compound; symmetry; system; method; remark; electron effective mass [mₑ]
MgO₆Sn₅; P4mm, No. 99; (001) in-plane biaxial strain of +0.75%; vdW-DF-cx; -; 0.37
Pb₇S₆Se; C2/m, No. 12; +2% [001] uniaxial strain; PBE; doubtful; 0.15